DFT results

Calculations on a surface O atom (bonded to Mg, and to C of the adsorbate; 2.2 Å above the adsorbate-free surface's top heavy atom) beside reacted hexafluorobutadiene (split into C4F5 (on Mg and O) and F (on Mg)) on bare MgO(100) (coverage 0.71 per nm²) with HSE06 ΔSCF on r2SCAN+rVV10 geometries (remark: its lab check passed, but had no case like this; other products may be lower) yield an O 1s core ionization energy (relative to the vacuum level of the surface with no adsorbate, calibrated using one experimental peak) of 536.10 eV and a binding energy offset of the oxygen 1s photoemission peak from the substrate's own peak of 2.41 eV. Calculations on the ligand transfer F* + SiI4 → I* + SiFI3, which hands I to a top Li atom (originally bonded to 5 F) on LiF(100) surface (1.18 nm² cell) with r2SCAN+rVV10 (remark: the product has a lower form) yield a zero-point correction to ΔEr, non-interacting reactants to non-interacting products of 0.04 eV. Calculations on SiH3N(CH3)2 adsorbate on delta-Ni2Si(100) indexed with b < a < c, Ni termination, precovered with CO at 5.7 nm⁻² (1.05 nm² cell) with optB88-vdW//rev-vdW-DF2 (remark: the same calculation in rev-vdW-DF2 missed its lab check on clean surfaces; the layer rearranges into a higher form than its reference, and a lower one may exist; an adsorbed state may be short-lived; it may split as it lands) yield an E_ads (negative if bound) of -1.58 eV and an adsorption energy difference from the bare surface (positive if weaker) of 0.57 eV. With RPBE//r2SCAN+rVV10, we obtain for the reaction O-Fe(iPr-amd)* + H2 → O-FeH* + HiPr-amd (co-reactant's ligand exchange; following O-H* + Fe(iPr-amd)2 → O-Fe(iPr-amd)* + HiPr-amd; the grafted Fe is bonded to one O and one OH of the surface; iPr-amd = N,N'-diisopropylacetamidinato) on α-cristobalite SiO2(101) surface with a single-silanol density of 4.9 nm⁻² (1.63 nm² cell) (remark: not checked against measurements) a reactant adsorption energy (negative if bound) of 0.04 eV, a reaction energy ΔE, separated reactants → separated products of 0.42 eV, a reaction energy to the adsorbed product state, referenced to the separated reactants, before desorption of -0.15 eV and a desorption energy of the gaseous product of 0.57 eV. With PBE0-D3(BJ)/SMD//B3LYP-D4, we obtain for aqueous-phase HF attack cleaving the Ge–N linkage of the GeF3-NH2 cluster representing an oxidized germanium nitride surface (3 further explicit waters, etchant at 1 mol/L, associative path) (remark: this method missed its lab check) a G(TS4) − G(separated reactants), Ge-N breaks, 3 H transfers, 25 °C of -0.5 kJ mol⁻¹ and a G(product complex) − G(separated reactants) at 25 °C of -84.2 kJ mol⁻¹. With HSE06 on r2SCAN geometries, we obtain for an H atom (of a hydroxyl; nearest O at 0.976 and 1.74 Å; its O has Zn at 1.94 Å (which has 4 O), Zn at 1.95 Å (3 O)) at interstitial H (charge -1; as a hydroxyl; nearest metals Zn at 2.5 Å, Zn at 2.6 Å, Ga at 2.6 Å, Zn at 2.7 Å and Zn at 3.0 Å) in amorphous In-Ga-Zn oxide (In:Ga:Zn = 5:1:6) (remark: such values missed their lab check, which had only other elements; a learned potential made the glass; it may ionize in a larger cell; metals trap two of the electrons, and in HSE06 such forms are almost never as stable as charge +1; includes a lasting rearrangement of the glass) a ²H C_Q of 0.252 MHz and an electric-field-gradient (EFG) asymmetry η of 0.03. Calculations on an O atom (neighbours Zn at 1.92 Å (which has 4 O), Zn at 2.06 Å (4 O), In at 2.13 Å (5 O), In at 2.37 Å (6 O); 2.03 Å from the defect) at an O vacancy (charge +2; the missing O was bonded to 1 In and 3 Zn; nearest metals Zn at 2.2 Å, In at 2.2 Å, Zn at 2.3 Å, Zn at 2.3 Å and In at 2.8 Å) in non-crystalline In–Ga–Zn oxide with [In]:[Ga]:[Zn] = 5:1:3 (1 eV broadening, energy scale calibrated to ZnO's measured peak) with LAK with a full core hole on r2SCAN geometries (remark: such values missed their lab check; a learned potential made the glass) yield an oxygen K-edge XAS onset (0.25 Mb cross-section threshold) of 531.58 eV, a centroid energy of the O K-edge absorption spectrum between 528 and 548 eV of 538.13 eV, a position of the 1st of 4 absorption peaks at the O K edge of 533.6 eV, an O K-edge absorption peak energy (2nd of 4 peaks) of 536.6 eV, an O K-edge XANES peak position (peak 3 of 4) of 540.5 eV and a X-ray absorption peak energy Ep (O K edge, 4th of 4 peaks) of 543.3 eV. Calculations on the reaction SiH4* → SiH3* + H* on Si-terminated tetragonal WSi2(112) precovered with 14.5 Si per nm² (1.24 nm² cell) with r2SCAN+rVV10//rev-vdW-DF2 (remark: not checked against measurements; the surface itself rearranges; the layer rearranges into a lower form than its reference; an adsorbed state may be short-lived; the search may have missed a lower arrangement of the layer) yield an energy of reaction with all species adsorbed separately of -1.42 eV. With HSE06, we obtain for S-decorated O vacancy near the interface of amorphous HfO2 on amorphous SiO2 (0.3 Å into the amorphous HfO2 from interface 1) (remark: one site in one model; not checked against measurements) a detachment energy of sulfur as a free atom, with the charge state staying at +1 of 3.26 eV, a detachment energy of sulfur as a free atom, with the charge state staying at 0 of 4.72 eV and an energy required to remove the S atom to a free atom, with the Fermi level at the CBM of amorphous HfO2 of 5.26 eV. With HSE06, we obtain for hydrogen interstitial (H_i) in a-In-Hf-Zn-O with In:Hf:Zn = 3:1:2 (mean over sites, Fermi level at the conduction band minimum, against ½H2) (remark: a learned potential made the glass; not checked against measurements) an E^f (q = +1) of -0.48 eV and an E_f (q = -1, hydride only at q = -1) of 0.70 eV. With r2SCAN + T-matrix and Boltzmann transport, we obtain for Cr on C's site in 4H-SiC in P63mc (4H polytype, quasi-cubic (k) C site, neutral, 2 unpaired electrons, Cr relaxed off the site, like an interstitial beside a vacancy, averaged over directions) (remark: this method missed its lab check; leaves out scattering by the defect's spin or reorientation; rough, as it's largely extrapolated to long waves) a κL at 300 K with 1 × 10²¹ defects/cm³ of 64.6 W/m·K. With r2SCAN+rVV10, we obtain for the band of the antisymmetric Zn-F stretch of F bonded to two Zn (mixed with the antisymmetric Zn-O stretch of O bonded to four Zn; antisymmetric Zn-F stretch of F bonded to three Zn; 9 modes per cell) on fluorinated wurtzite ZnO(10-10), with 11.9 F per nm² (1.3 nm² cell) (remark: such values missed their lab check in r2SCAN+rVV10) a lower end of the band's harmonic frequency range of 400 cm⁻¹ and a harmonic vibrational frequency of the band's highest mode of 489 cm⁻¹. With PBE0-D3(BJ)/SMD//B3LYP-D4, we obtain for Ge–O bond cleavage of the Ge(GeH3)(OH)2–OGeH3 cluster (native GeOx model) by HCl in water (3 further explicit waters, etchant at 1 mol/L, its parts already together, associative path) (remark: this method missed its lab check; the change with temperature is unreliable) a log10 of the reaction rate per bond in 1/s from the Eyring equation at 80 °C with the preassociated etchant complex at 1 M of 8.3. With r2SCAN+rVV10, we obtain for a single Mn adatom on bare β-Si3N4(0001) (unreacted with the surface) (remark: this method missed its lab check; the surface is metastable, as it has a lower form) an energy gain on adsorption of an isolated atom, E(slab) + E(free atom) − E(adatom/slab) of 4.49 eV. Calculations on TaN (WC-type), (10-11) twin boundary, Si on Ta site (one solute atom per 0.90 nm²) with r²SCAN (remark: not checked against measurements) yield a free-surface minus interface segregation energy per solute atom (Rice-Wang, negative = embrittling), with the solute at its as-cleaved surface site of -2.51 eV, a ΔW_sep per unit area, no solute redistribution after cleavage of -0.45 J m-2 and an as-cleaved fracture-surface segregation energy relative to substitutional solute in bulk TaN (negative = attractive) of -3.85 eV. Calculations on vacancy-mediated Ca diffusion in orthorhombic nickel monosilicide (NiSi) in Pnma (on Si's site, paired with a vacancy of Si, axes b < a < c) with PBEsol on r2SCAN geometries (remark: the same calculation in r2SCAN missed its lab check; an upper bound) yield a diffusion activation energy at constant vacancy concentration of 0.74 eV.